Simulation summary

DFT (PBE) run on Pb3Y3Ca2 [P63/mcm] finished: maximum atomic magnetic moment μ_max = 0.05 Bohr magnetons, magnetisation μ0M = 0.03 T, magnitude of the spin polarization at the Fermi level = 37 %, energy advantage of parallel spin alignment over the best alternative arrangement = 4.1 meV per magnetic atom
r2SCAN meta-GGA run on ZrCuAu2 [Fm-3m], (211) surface finished: surface energy = 1.43 J/m^2
VASP (PBEsol with hybrid band edges) run on SnS, doped with 10^18.4 cm⁻³ Na, grown at 300 °C with anion share 1 (remark: in holes, at the solubility limit) finished: log₁₀(doping limit/cm⁻³) = 19.70
HSE06 hybrid DFT run on Mg4PCl5 [C2/m] finished: calculated direct gap Eg^dir = 2.88 eV
r2SCAN+rVV10 run on Mo2V2O11 [Imm2] finished: calculated density = 4.24 g/cm^3, energy relative to competing phases = 34 meV atom⁻¹, cohesive energy Ec = 5.80 eV per atom
r2SCAN meta-GGA run on (112) ZnPtCaSi2 surface [I4mm] finished: surface energy = 0.90 J/m^2
DFT (PBEsol) run on H/OH-functionalized (111) diamond (H:OH = 2:1, ε = −1%) (remark: counted from the hydrogen-terminated face) finished: surface stress increment = -0.318 N/m
r2SCAN meta-GGA run on CdErNaF6 [P3] (remark: 4f moments left out) finished: magnetic moment = 0.00 μ_B/atom
r2SCAN+rVV10 run on ThTe2I2 [C2/m] finished: calculated density = 6.14 g/cm^3, energy relative to competing phases = -10 meV atom⁻¹, cohesive energy Ec = 4.02 eV per atom
DFT (PBE) run on (210) NiY surface [Pm-3m], NSP calculation finished: work function φ = 3.28 eV
HSE06 hybrid DFT run on Lu2O2(SO4) [I-42m] finished: calculated direct gap Eg^dir = 7.13 eV
r2SCAN meta-GGA run on Sr4P6ON12 [I-43m] finished: mean atomic volume = 14.3 Å³/atom
r2SCAN+rVV10 run on TiLi2TeO6 [Pnn2] finished: calculated density = 4.59 g/cm^3, energy relative to competing phases = -18 meV atom⁻¹, cohesive energy Ec = 5.02 eV per atom
r2SCAN meta-GGA run on Cu6ZnGa [Fm-3m] finished: magnetic moment = 0.00 μ_B/atom
r2SCAN+rVV10 run on Yb2RuH6 [Fm-3m], (110) surface finished: surface energy = 1.38 J/m^2
r2SCAN meta-GGA run on CuGeP2 [I-42d] finished: formation enthalpy = -0.08 eV per atom